Computed values

Within r2SCAN+rVV10, the reaction N-H* + N-Ti(OiPr)3* → (N)2Ti(OiPr)2* + iPrOH (later ligand exchange; following N-H* + Ti(OiPr)4 → N-Ti(OiPr)3* + iPrOH; the grafted Ti is bonded to one NH of the surface) on β-Si3N4(0001) slab with 6.0 NH2 and 6.0 NH surface sites per nm² (1.50 nm² surface cell) (remark: may be largely strain) is found to have an ε_HOMO of the product slab relative to the vacuum level after removal of any volatile product of -4.50 eV, a lowest unoccupied eigenvalue of the final-state slab (E_vac = 0, any gas-phase product removed) of -1.44 eV and a post-step minus pre-step surface dipole moment per cell (outward positive, any released gas excluded) of -0.14 e Å.

Within r2SCAN+rVV10, the etch step (*Ge)GeH2Cl + H2O(g) → *GeH + GeH2Cl(OH)(g) (H2O breaking the last Ge-Ge back bond) on Ge(111):H (1 H per top Ge) (1.25 nm² supercell) (remark: its k-points omit Γ, so the gap may be too wide) is found to have a highest occupied level of the slab relative to the vacuum level before reaction of -4.93 eV, an energy of the lowest unoccupied state of the initial slab, referenced to vacuum of -3.44 eV and a position of the slab's highest occupied electronic level after the step and loss of any gaseous product (vacuum level set to zero) of -4.69 eV.